Q: What does HSE06 give for Hf₃TiSe₅Te₃ (P3m1, trigonal) (P = 8 GPa)?
A: The density of states within about 0.4 eV of the Fermi energy is 0.213 states/eV per atom.